Computed values

Q: What does r2SCAN+SOC give for BaLiCuAs2 (barium lithium copper arsenide) (P4/nmm)?
A: The density of states within about 0.4 eV of the Fermi level is 0.379 states/eV per atom.

Q: What does PBEsol give for a neutral vacancy on the As sublattice (site 2 of 2) in Al7P5As2 (R3m) (56-atom simulation cell) (remark: doubtful: the moment doesn't fit the electron count, so bands are partly filled on this k-mesh)?
A: The net spin moment of the cell is 0.778 μB and the largest spin moment on one atom is 0.071 μB.

Task: estimate the HSE06 result for intermetallic NbCuSn (Pnma).
Answer: density of states within about 0.4 eV of the Fermi level 0.203 states/eV per atom

Task: estimate the HSEsol result for the (100) surface of Nb2Ni (I4/mcm) (12.3 Å film) (remark: doubtful: it includes the strain energy of another functional's geometry).
Answer: surface energy 2.81 J/m2

Q: What does HISS give for the (0 1 0) surface plane of SrWO4 (strontium tungsten oxide) (P2/c) (11.6-Å-thick slab)?
A: The ionization potential is 8.73 eV.

Q: What does PET-OMat-S (machine-learned potential) give for intermetallic ScRuIn (I4mm)?
A: The volume is 18.5 Å³/atom.

Q: What does r2SCAN give for intermetallic Y2CoAg(1 1 0) (P4/mmm) (7.1-Å-thick slab)?
A: The spin polarisation near the Fermi level is -19.24 % and the largest spin moment on one atom is 1.413 μB.

Task: estimate the r2SCAN result for neutral Se on the Sn site (next to 2 S and 2 Se) in a sheet of Sn3Se3S (28-atom simulation cell) (remark: doubtful).
Answer: electron affinity 4.93 eV

Task: estimate the r2SCAN result for a Fe dopant on a Ti site in K2NiF4-type TiSr2O4 (1/5 substitution).
Answer: net spin moment of the cell 2 μB and largest spin moment on one atom 1.791 μB

Q: What does AM05 give for a Pb dopant on an Al site in AlTi2C MAX phase (Pb doping level: 25%)?
A: The density of states within about 0.4 eV of the Fermi level is 0.394 states/eV per atom.

Task: estimate the PBEsol result for a (111) surface slab of intermetallic YbTl3 (around 8 angstroms thick, outermost thallium swapped out for platinum).
Answer: mean distance to the nearest neighbour 2.819 Å, height between the outermost atoms 5.236 Å and distance from a replaced site to the nearest atom of the rest of the film 2.635 Å

Task: estimate the rMS-RPBEl result for USb (uranium antimonide) (Fm-3m).
Answer: magnetic moment 1.33 μB/atom

Task: estimate the PBEsol result for a (111) surface slab of Nb (around 11 angstroms thick, outermost niobium swapped out for titanium).
Answer: density of states within about 0.2 eV of the Fermi level 1.394 states/eV per atom

Task: estimate the HISS result for Sb substituting for Cr in CrN (I4/mmm) (1 in 16).
Answer: net spin moment of the cell 2.434 μB and largest spin moment on one atom 2.823 μB

Q: What does r2SCAN give for Nb6CP2 (C2/m)?
A: The density of states within about 0.2 eV of the Fermi level is 0.429 states/eV per atom.

Q: What does HSE06 give for ordered Ga0.7Al0.3 (P-1)?
A: The density of states within about 0.4 eV of the Fermi level is 0.343 states/eV per atom.

Task: estimate the PBEsol+DMFT result for TaRuCo (P63/mmc).
Answer: largest lasting moment of a d shell in the paramagnet 0.106 μB, largest instantaneous moment of a d shell 1.489 μB and mass enhancement of the quasiparticles 1.213

Task: estimate the r2SCAN+SOC result for intermetallic ScAgZn2 (Fm-3m).
Answer: density of states within about 0.2 eV of the Fermi level 0.354 states/eV per atom and mean Fermi velocity 6.201 10⁵ m/s

Q: What does rev-vdW-DF2 give for VHfSe3Te (Pm) (remark: doubtful: the cell isn't fully relaxed)?
A: The formation energy is -0.87 eV/atom.

Q: What does PBEsol give for intermetallic Sc3RuRh2Ga3 (P-62m)?
A: The formation energy is -0.78 eV/atom.

Q: What does PET-MAD-S 1.6 (machine-learned potential) give for a neutral vacancy on the Mg sublattice in intermetallic BaCa6Mg2 (P4/mmm) (relative to the pure elements, supercell of 36 atoms)?
A: The formation energy is 0.35 eV.

Task: estimate the r2SCAN result for Mo4AsP7 (P1).
Answer: volume 15.0 Å³/atom

Q: What does LDA give for TeAsI (P2_1/m)?
A: The hole mass (harmonic mean over directions) is 0.570 m_e.

Q: What does PET-OMat-S (machine-learned potential) give for La2InGa (P4/mmm)?
A: The elastic constant C44 is 33.85 GPa, the Poisson's ratio (Hill average) is 0.322, the longitudinal speed of sound in a polycrystal is 3.357 km/s, the transverse speed of sound in a polycrystal is 1.720 km/s and the elastic Debye temperature is 186.8 K.

Task: estimate the SCAN+rVV10 result for a two-dimensional crystal of SiSe2 (P-4m2) (1L).
Answer: electron effective mass 0.24 m_e

Q: What does r2SCAN+rVV10 give for a neutral Ni-on-As antisite in NiAsS (P213) (24-atom cell, from the pure elements)?
A: The formation energy is 1.44 eV.

Task: estimate the PBEsol result for PbLi2GeS3Se (Cm) (remark: doubtful).
Answer: hole mass (harmonic mean over directions) 0.698 m_e

Q: What does optPBE-vdW give for an Ag dopant on a Cu site (4-fold site) in Y2Cu3GaGe4 (yttrium copper gallium germanide) (C222) (1/9 substitution)?
A: The density of states within about 0.4 eV of the Fermi level is 0.246 states/eV per atom.

Task: estimate the PBEsol result for intermetallic TiNb2 (I4/mmm).
Answer: density of states within about 0.4 eV of the Fermi level 1.559 states/eV per atom

Q: What does HSE06 give for intermetallic Mg2Ru2Sn (P4/mbm)?
A: The density of states within about 0.2 eV of the Fermi level is 0.607 states/eV per atom.

Q: What does PBEsol give for the (0 0 1) surface plane of Sc2O (scandium oxide) (I4_1/amd) (12.0-Å-thick slab)?
A: The surface energy is 1.22 J/m2.

Task: estimate the MACE-MPA-0+D3(BJ) (machine-learned potential) result for Mg2SeI2 (R-3m).
Answer: shear modulus (Hill average) 17.08 GPa, Young's modulus (Hill average) 42.73 GPa, elastic constant C11 73.35 GPa, elastic constant C12 21.92 GPa, elastic constant C13 10.01 GPa and elastic constant C33 40.93 GPa